Task: estimate the DFT-r2SCAN result for Sr2Ir3ZnGe4 in P-4m2 (remark: metallic, and in good metals electrons carry most of the heat).
Answer: K/G 3.99, longitudinal speed of sound 4.02 km s⁻¹, sound velocity v$_{T}$ (shear mode) 1.74 km s⁻¹, mean sound speed 1.97 km s⁻¹, Debye temperature 219 K and minimum lattice thermal conductivity κ$_{min}$ 0.58 W/m·K

Q: What does DFT-r2SCAN give for Na$_{6}$Pb$_{3}$P$_{4}$S$_{16}$ in R3m?
A: The K/G is 1.76, the longitudinal speed of sound is 3.58 km s⁻¹, the sound velocity v$_{T}$ (shear mode) is 2.03 km s⁻¹, the mean sound speed is 2.26 km s⁻¹, the Debye temperature is 235 K and the minimum lattice thermal conductivity κ$_{min}$ is 0.52 W/m·K.

Task: estimate the DFT-r2SCAN result for CaRhZnGe$_{2}$ in I$\bar{4}$m2 (remark: metallic, and in good metals electrons carry most of the heat).
Answer: K/G 2.45, longitudinal speed of sound 4.69 km s⁻¹, sound velocity v$_{T}$ (shear mode) 2.41 km s⁻¹, mean sound speed 2.70 km s⁻¹, Debye temperature 306 K and minimum lattice thermal conductivity κ$_{min}$ 0.77 W/m·K

Task: estimate the DFT-r2SCAN result for HfCrAs$_{2}$ in P$\bar{3}$m1 (remark: metallic, and in good metals electrons carry most of the heat).
Answer: K/G 1.49, longitudinal speed of sound 4.85 km s⁻¹, sound velocity v$_{T}$ (shear mode) 2.89 km s⁻¹, mean sound speed 3.20 km s⁻¹, Debye temperature 360 K and minimum lattice thermal conductivity κ$_{min}$ 0.85 W/m·K